Simulation summary

When Pb2LaNbS2O4 [Pmm2] is calculated with MACE-MPA-0 (machine-learned potential) (remark: doubtful: the cell and its end members may not have kept one structure), the enthalpy of mixing ΔH_mix from the Pmm2 end members Pb2LaNbO6 and Pb2LaNbS6 is 114.7 meV/atom.
When Pb2LaNbS3O3 [Pmm2] is calculated with MACE-MPA-0 (machine-learned potential) (remark: doubtful: the cell and its end members may not have kept one structure), the enthalpy of mixing ΔH_mix from the Pmm2 end members Pb2LaNbO6 and Pb2LaNbS6 is -21.57 meV/atom.